Computed values

Task: estimate the v2-sregTM result for a (0 1 0)-oriented AgAl2SiSr surface [No. 44] (film thickness 10.9 Å).
Answer: WF 3.68 eV

Q: What does DFT-PBEsol give for a (1 0 0)-oriented F6LaNaRb2 surface [No. 87] (film thickness 6.3 Å)?
A: The E_vac − E_VBM is 7.08 eV.

Task: estimate the rev-vdW-DF2 result for a nanosheet of MoS2Se2W [No. 26] (1 monolayer).
Answer: energy of cleavage 0.35 J m-2

Q: What does r2SCAN+D3(BJ) give for Hf3S6Se4Zr2 [No. 8]?
A: The ΔE_f is -1.76 eV per atom.

Task: estimate the AM05 result for a (1 1 0)-oriented Mn3Nb2Ta surface [No. 123] (film thickness 8.6 Å) (remark: doubtful: it includes the strain energy of another functional's geometry).
Answer: γ_surf 3.24 J m-2

Q: What does MS0 give for Ag3BaGa4PdSr [No. 24]?
A: The density of electronic states g(E) within roughly 0.4 eV on either side of the Fermi level is 0.509 states/eV per atom.

Task: estimate the HISS result for neutral tellurium on the bismuth site (TeBi) (site 1 of 2) in Bi4InTe7 [No. 164] (36-atom supercell) (remark: doubtful: the average over energy may be far from the value at the Fermi level itself, and can even change the other way).
Answer: density of electronic states g(E) within roughly 0.4 eV on either side of the Fermi level 0.156 states/eV per atom

Task: estimate the DFT-r2SCAN result for a (0 1 0)-oriented Sn2SrZn surface [No. 11] (film thickness 4.5 Å) (remark: doubtful: the reference from which the result counts may be unsound).
Answer: γ_surf 0.64 J m-2